DFT results

With rev-vdW-DF2 with HSE06 band edges, we obtain for Hf replacing Li in ferroelectric NbLiO3 (R3c, #161) (chemical potentials referenced to the elemental phases) (remark: not checked against measurements) a ΔHf (EF = E_VBM + Eg/2) of -5.07 eV and a favored charge state for the Fermi level at the gap center of 3 e.
Calculations on the reaction O-Hf(OMe)3* + H2O → O-Hf(OH)(OMe)2* + MeOH (co-reactant's ligand exchange; following O-H* + Hf(OMe)4 → O-Hf(OMe)3* + MeOH; the grafted Hf is bonded to two O of the surface) on hydroxylated monoclinic HfO2(-111) surface with terminal and bridging OH densities of 2.3 and 2.3 nm⁻², respectively (surface cell area 1.31 nm²) with transition-state theory on rev-vdW-DF2//r2SCAN+rVV10 (remark: r2SCAN+rVV10 missed its lab check on barriers; the barrier may be largely the molecule's release from another site; the products lie above the transition state) yield a log10(rate/s⁻¹) per free site from the gas at 1 Torr, 300 °C of 3.3, a log10(rate/s⁻¹) per free site from the gas at 1 Torr, 400 °C of 3.1, a log10 of the rate coefficient in s⁻¹ for crossing the barrier out of the adsorbed state at 100 °C of 0.7, a log10 of the rate coefficient in s⁻¹ for crossing the barrier out of the adsorbed state at 200 °C of 3.4, a log10 of the rate coefficient in s⁻¹ for crossing the barrier out of the adsorbed state at 300 °C of 5.1 and a log10 of the rate coefficient in s⁻¹ for crossing the barrier out of the adsorbed state at 400 °C of 6.3.
Calculations on a (110) slab of AlCu (C2/m, #12) (outer planes as cut: Al/Cu/Cu/Cu at depths of 0.0/0.2/0.6/1.0 Å, axes: 12.1 × 4.1 × 6.9 Å) with RPBE//rev-vdW-DF2 (remark: not checked against measurements) yield a work function φ of 4.3 eV.
With HSE06 on r2SCAN+rVV10 geometries, we obtain for the antipolar Pbca phase of ZrO2 with Al and Nb substituted on 12.5% and 12.5% of the cation sites, respectively (cell and ions relaxed to zero stress, single Zr24Al4Nb4O64 SQS cell) (remark: not checked against measurements) a total energy relative to the ferroelectric orthorhombic phase (Pca21) of 47.9 meV per formula unit.
Calculations on Ru(0001) + 15.9 Br/nm² (adsorbed on the bare surface) (surface unit cell of 0.76 nm²) with rev-vdW-DF2//r2SCAN+rVV10 (remark: a rebuilt layer, which a real surface needn't reach; r2SCAN+rVV10 missed its lab check on level shifts) yield a work function Φ of 6.19 eV and a work function change relative to the unmodified surface of 0.95 eV.
With DFT-LDA, we obtain for a 5-layer stack of BN in Ab Bc Cb Bc Cb stacking (sites lettered from the bottom, anions in capitals) (remark: not checked against measurements) a valence band edge referenced to the upper vacuum level of -5.986 eV and an EC − E_vac,top of -2.045 eV.
Calculations on the gas-phase dissociative electron attachment e⁻ + SnMe3(NEt2) → SnMe3⁻ + NEt2 with r2SCAN-D4//ωB97X-D3(BJ) (remark: not checked against measurements) yield a thermodynamic threshold (T = 0 K) of 0.87 eV.
Calculations on the band of the rock of CH2 bonded to C and N (mixed with the rock of CH3 bonded to C; the lower in wavenumber of 2 such; 2 modes per cell) at the reacting site after the step Ge-H* + Hf(NEtMe)4 → Ge-Hf(NEtMe)3* + HNEtMe on 2×1-reconstructed (100) face of germanium with one hydrogen atom chemisorbed on every dimer atom (1.3 nm² supercell) with r2SCAN+rVV10 (remark: not checked against measurements; this method's intensities are noisy on Si and Ge, and weak ones by twofold or more; the product may have lower forms) yield an IR intensity per cell with the field normal to the surface of 1.2 km/mol.
Calculations on the reaction Mg* + 2 F* + 2 HBr(g) → Mg vacancy + MgBr2(g) + 2 HF(g) at a top Mg atom (originally bonded to 5 F) on MgF2(110) (1.58 nm² cell) with RPBE//r2SCAN+rVV10 (remark: r2SCAN+rVV10 missed its lab check on which materials etch) yield an overall ΔE per removed atom of 3.85 eV.
Calculations on Al(CH3CH(CH2)CH3)2(acac)* → Al(CH3CH(CH2)CH3)2* + acac* on the Al/Co-terminated CoAl(110) surface (acac: acetylacetonate) with rev-vdW-DF2 (remark: the program warned about an electronic state; DFT didn't follow the whole path) yield a stretched Al-O bond length in the TS geometry (bond breaking) of 1.90 Å, an imaginary frequency of the transition state (magnitude, rigid slab) of 64 cm^-1, a q_Bader(ads) at the TS of -1.32 e and a ΔE_ZPE‡ for the forward reaction of -0.06 eV.
Calculations on the band of the Si-I stretch of I bonded to Si (mixed with the skeletal bend at SiH2 bonded to I and N; one mode per cell) at the reacting site after the step N-H* + SiH2I2 → N-SiH2I* + HI on β-Si3N4(0001) covered with NH2 (6.0 nm⁻²) and NH (6.0 nm⁻²) (1.5 nm² supercell) with r2SCAN+rVV10 (remark: such values missed their lab check in r2SCAN+rVV10; the product may have lower forms; less sure, as it couples to atoms that were held) yield a harmonic vibrational frequency of 341 cm^-1 and a harmonic wavenumber after deuteration (H → D) of 328 cm^-1.
With DFT (PBEsol), we obtain for P at the bcc W Σ9 (114)[1-10] symmetric tilt GB (0.85 nm² per solute atom) (remark: only its sign in r2SCAN was checked against measurements) an effect of solute on work of separation, per solute atom, Rice-Wang (positive = cohesion-enhancing, negative = embrittling), without solute rearrangement to other surface sites of -1.18 eV.
Calculations on the reaction NCCHO* → CHCN* + O* on Cu(111) with rev-vdW-DF2 (remark: this method missed its lab check) yield an ETS − EIS, with the adsorbed reactant as initial state of 1.22 eV and an energy of the activated complex relative to the reactant in the gas phase of 0.49 eV.
With r2SCAN on r2SCAN+rVV10 geometries, we obtain for a Br atom (bonded to Si of the surface) of reacted Br2 (split into Br (on Ge) and Br (on Si)) on (100)-oriented Si0.5Ge0.5 in the 2×1 dimer reconstruction with one chemisorbed H at every dimer atom (adsorption density 0.82 nm⁻²) (remark: one random arrangement of the alloy; other products may be lower) a net Bader charge of the bromine atom in the ground state of -0.67 e, a Bader atomic charge q(Br) in the core-hole final state, hole charge counted of 0.04 e and a core-hole-induced increase in the adsorbate's Bader electron count (overestimates CT) of 0.26.
With DFT-LDA, we obtain for polar o-ZrO2 with 6.25% of the cations replaced by Ge (biaxially strained (-2%) (111) film, one Zr30Ge2O64 special quasi-random supercell, monodomain state, direction 1 the long axis and direction 3 the polar axis, with P measured from fluorite) (remark: not checked against measurements) a clamped-film piezoelectric coefficient d33,f along the film normal of -7.94 pm/V.
Calculations on a substitutional fluorine impurity (F_O) in amorphous In-Ga-Zn-O of composition In:Ga:Zn = 2:2:1 (oxygen position formerly bound to one gallium (1.79 Å) and two indium atoms (2.10, 2.12 Å)) with r2SCAN meta-GGA (remark: a learned potential made the glass; not checked against measurements; one site in one model; in a larger cell the conduction band may take its electrons) yield a (+/-) CTL below the CBM of -0.85 eV.